Simulation summary

Formula; Space group; Case; Theory; Remark; Result
reaction of HCl with Al(OH)2(H2O)–AsH2 (model compound for AlAs) that cleaves the Al–As linkage in aqueous solution; -; 3 additional explicit water molecules, 1 M preassociated etchant, direct pathway without adduct formation; B3LYP-D4/C-PCM; "this method missed its lab check; the metal has fewer neighbors than in many solids, so may react far more easily than its film; the metal may hold too few waters; ωB97M-V's barriers on metals are below measured ones"; Gibbs energy change at 25 °C on going from the structure at the foot of the ωB97M-V barrier to the one at its top 46.4 kJ mol⁻¹
hydroxylated (101) face of α-cristobalite SiO2 with 4.9 OH nm⁻² present as single silanols; -; "band of the La-O stretch of O bonded to Hf and La (mixed with the skeletal bend at Hf bonded to three N and O; 2 modes per cell) at the reacting site after the step La-O-H* + Hf(NMe2)4 → La-O-Hf(NMe2)3* + HNMe2 (earlier: LaCp3 binds at O-H and loses Cp as CpH, then H2O replaces the grafted group's Cp with OH, releasing CpH (twice)), simulation cell of 1.6 nm²"; r2SCAN+rVV10; "such values missed their lab check in r2SCAN+rVV10; other bonds also changed, which the equation doesn't show; the product may have lower forms; less sure, as it couples to atoms that were held"; "intensity-weighted average harmonic wavenumber 434 cm-1; harmonic band position after H → D exchange 391 cm-1"
COH* → CO* + H* on η2-CuAl(001) (Al/Cu-terminated, axis convention b < c < a); -; -; harmonic transition-state theory on optB88-vdW//rev-vdW-DF2; the same calculation in rev-vdW-DF2 missed its lab check on barriers; "log10 of the forward rate constant in s⁻¹ at 200 °C 6.7; log10 of the forward rate constant in s⁻¹ at 300 °C 7.8; log10 of the forward rate constant in s⁻¹ at 400 °C 8.6; log10 k_b (s⁻¹ per site, unit coverages) at 300 °C -2.1"
the reaction Al(Me-amd)(C2H5)2* → Al(Me-amd)(C2H5)* + C2H5* on Al-terminated Ni2Al3(10-11); -; Me-amd: N,N'-dimethylacetamidinate; rev-vdW-DF2; "this method missed its lab check; further bonds break past the saddle"; "activation energy (E_a) relative to the adsorbed reactant state 0.69 eV; transition-state energy referenced to the vapor-phase reactant -1.61 eV"
hydroxylated hexagonal La2O3(0001), with 10.0 OH per nm²; -; "Cl atom (bonded to 2 La of the surface; accepting 2 H bonds from O) of reacted HCl (split into Cl (on La) and H (on O)), coverage 0.83 per nm²"; r2SCAN ΔSCF on r2SCAN+rVV10 geometries; "not checked against measurements; one of several forms of this termination; the surface is metastable, as it has a lower form; other products may be lower"; Cl 2p3/2 binding-energy shift excluding final-state relaxation, relative to Cl bound to H in gaseous HCl -3.09 eV
ZnF2(110) with one added ZnF2 unit; -; ligand transfer F* + SiCl2(CH3)2 → Cl* + SiFCl(CH3)2, which hands Cl to the added Zn atom (originally bonded to 5 F), 1.65 nm² cell; transition-state theory on RPBE//r2SCAN+rVV10; r2SCAN+rVV10 missed its lab check on barriers; "lg(k/s⁻¹) at 150 °C, reactant already adsorbed 2.7; lg(k/s⁻¹) at 250 °C, reactant already adsorbed 4.4; lg(k/s⁻¹) at 350 °C, reactant already adsorbed 5.5"
cobalt monosilicide; P2_13; B20 structure, relaxed tension in the [100] direction; r²SCAN; -; "d(Co–Si) of the most stretched bond at tensile strain ε = 0% 2.399 angstrom; d(Co–Si) of the most stretched bond at tensile strain ε = 1% 2.423 angstrom; d(Co–Si) of the most stretched bond at tensile strain ε = 2.5% 2.459 angstrom; d(Co–Si) of the most stretched bond at tensile strain ε = 5% 2.525 angstrom; d(Co–Si) of the most stretched bond at tensile strain ε = 7.5% 2.603 angstrom; d(Co–Si) of the most stretched bond at tensile strain ε = 10% 2.689 angstrom"
aqueous complexation reaction [Sn(H2O)5]2+ + NH2OH = [Sn(NH2OH)(H2O)4]2+ + H2O; -; ligand, in any protonation state: hydroxylamine; ωB97M-V/C-PCM//B3LYP-D4 with no outer waters; the same calculation in ωB97M-V/SMD missed its lab check; log K for binding at 25 °C 6.6
HfZrO4; Pc; Mg on Hf's site next to W on Hf's site, polar orthorhombic phase, Hf and Zr in alternate (001) planes, charge -1, spin 1/2, about C1 symmetry, nucleus: O with 1 W at 1.92 Å and 2 Zr at 2.11 to 2.19 Å, 1.92 Å from the atom with the most spin; PBEsol on HSE06 geometries; the sign means little, as η is near 1; ¹⁷O C_Q 2.29 MHz
amorphous gallium zinc oxide with an atomic Ga:Zn ratio of 1:1; -; "Zn atom (bonded to 4 O and 1 H; to 4 O without the defect; 2.11 Å from the defect) at interstitial H (charge -1; as H on metal; nearest metals Ga at 1.5 Å, Zn at 2.1 Å, Ga at 2.7 Å, Zn at 2.9 Å and Ga at 3.1 Å)"; r²SCAN; "such values missed their lab check; a learned potential made the glass; usually not the lowest form at this charge"; "C_Q(⁶⁷Zn) -22.8 MHz; EFG tensor asymmetry 0.66"
atomically adsorbed iodine on Br-covered TaSi2(10-12) (Si-terminated, initial Br coverage 7.9 per nm²); -; A = 1.53 nm²; optB88-vdW//rev-vdW-DF2; "the same calculation in rev-vdW-DF2 missed its lab check on clean surfaces; the surface itself rearranges; the layer rearranges into a higher form than its reference, and a lower one may exist; an adsorbed state may be short-lived; the layer has a lower arrangement that the search missed; may include a further rebuilding of the surface"; "adsorption energy E_ads (negative = bound) -1.71 eV; adsorption energy difference from the bare surface (positive if weaker) 1.04 eV"
bare θ-TaN(0001), Ta termination; -; ordered monolayer of the amine C4H11N (R-NH2 → RNH2*, R = butyl), surface density 3.84 molecules per nm², 2 in each cell; rev-vdW-DF2; "this kind of calculation missed its lab check; such changes were mostly too negative"; change in work function after coating (Δφ) -2.59 eV
HfO2(001) (monoclinic, fluorinated, bridging F: 7.6 nm⁻²); -; intact adsorbed SiMe2(NMe2)2, coverage 0.95 × 10¹⁴ cm⁻²; r2SCAN on r2SCAN+rVV10 geometries; "one of several forms of this termination; the surface is metastable, as it has a lower form"; change in vacuum level on adsorption (after minus before) -1.12 eV
divanadium nitride; P-31m; interstitial germanium diffusion; r²SCAN; not checked against measurements; "barrier to migration parallel to the (001) plane 2.08 eV; migration barrier in all three dimensions 2.88 eV; dissolution energy of Ge at the rate-limiting saddle point (reference: bulk germanium) 6.95 eV"
Si-doped AlP (F-43m, 6.25% of P sites substituted, 1.5×10²¹ cm⁻³); -; neutral dopants in a periodic supercell, undoped r2SCAN lattice parameters, without SOC; HSE06 on r2SCAN geometries; "not checked against measurements; its carriers are neither clearly free nor bound; the valence band edge is ill-defined"; "calculated mean in-gap impurity-band position ⟨E_IB⟩ − E_VBM 0.09 eV; calculated lowest energy of the dopant-induced band in the gap, referenced to the top of the valence band -0.16 eV; calculated upper edge of the in-gap impurity band relative to the VBM 0.43 eV; electron occupancy of the impurity band in the bandgap 83 %; Si site-projected character of the impurity band (IB) within the bandgap 23 %; percentage of the dopant-induced band in the gap residing on the atoms next to silicon 18 %"
reaction Zr(CH3)2Cp2* → Zr(cyclo[CCHCHCHCH])(CH3)2(Cp)* + H* on Al-terminated D023-ZrAl3(110); -; -; harmonic transition-state theory on RPBE//rev-vdW-DF2; -; "log10 k_b (s⁻¹ per site, unit coverages) at 300 °C 1.5; log10 of the reactive sticking coefficient at 300 °C -16.6"